Computed values

When a substitutional potassium impurity at the indium site in InAl3P4 (space group P-43m) (ordered alloy) is calculated with r2SCAN (remark: this charge state isn't settled), the minimum K–P interatomic distance in charge state +1 is 2.84 Å and the off-centre displacement of the K atom at charge +1 is 0.61 Å.